Calculated properties

Compound; Symmetry; System; Functional; Result; expt.
NiZr2N2Se2; R-3m; -; r²SCAN; bulk modulus 136 GPa; -
PbAl4O7; C2/c, monoclinic; point defect V_{O}^{0}; r²SCAN; change of the net moment by a vacancy 0.00 μB; -
LaSbSiO6; P312; -; r²SCAN; volume 12.6 Å³/atom; -
Y2NiSn6; Cmmm, orthorhombic; (151)-oriented surface, nonmagnetic calculation; r²SCAN; work function 4.15 eV; -
YHfN2; I41/amd; -; r²SCAN; "shear modulus 161 GPa; Young's modulus 389 GPa"; -
Sc3ZrAlSi2Te; Cmcm, orthorhombic; -; r2SCAN+rVV10; net moment 0.00 μB/atom; -
LiGdAg8Cd2Sn4Se8S8; C2, monoclinic; -; r2SCAN+rVV10; "density 5.26 g/cm³; energy above competing phases 68 meV/atom; cohesive energy 3.45 eV/atom"; -
Na2GaF5; Cmcm, orthorhombic; (001)-oriented surface; r²SCAN; ionization energy 8.58 eV; -
tetragonal scheelite BiVO4; I41/a; -; r²SCAN; bulk modulus 139 GPa; BiVO4 (C2/c): bulk modulus = 150 GPa
Hf2ON2; C2/c; -; r²SCAN; net moment 0.00 μB/atom; -
BeGaBr3; P21/c; -; r²SCAN; energy of formation -0.90 eV/atom; -
CaHfAs2; R-3m, rhombohedral; -; r²SCAN; "shear modulus 55 GPa; Young's modulus 133 GPa"; -
NbNiSi; Pnma; -; r²SCAN; volume 13.4 Å³/atom; -
CsAs3O6; C2/c, monoclinic; -; HSE06; net moment 0.00 μB/atom; -
BeSiN2; Pca21, orthorhombic; -; r²SCAN; bulk modulus 237 GPa; -
AlVO4; C2/m, monoclinic; (100)-oriented surface; HSE06, as a correction to r2SCAN+rVV10; "ionisation energy by HSE06 10.47 eV; electron affinity by HSE06 6.64 eV"; -
Ti4WC4N; P63/mmc, hexagonal; (10-10)-oriented surface; r²SCAN; surface energy 2.83 J/m2; -
KSc2HfTaN5; R3m; -; r²SCAN; volume 12.4 Å³/atom; -
CaCu3; R-3m; -; r²SCAN; net moment 0.00 μB/atom; -
Ti2NbAu2B4; R-3m, rhombohedral; nonmagnetic calculation; r²SCAN; energy of formation -0.75 eV/atom; -
Mg2NiW2TeO12; P2/c, monoclinic; -; HSE06; energy of formation -2.02 eV/atom; -
Y2BeC2; I4/mmm; -; r2SCAN+rVV10; "density 4.57 g/cm³; energy above competing phases 4 meV/atom; cohesive energy 6.01 eV/atom; states at Fermi level 0.17 per eV per atom"; -
calcite-type AlBO3; -; (10-14)-oriented surface; HSE06, as a correction to r2SCAN+rVV10; "ionisation energy by HSE06 9.18 eV; electron affinity by HSE06 1.22 eV"; -
BaSrTiGeO6; F-43m, cubic; -; r²SCAN; "shear modulus 123 GPa; Young's modulus 302 GPa"; -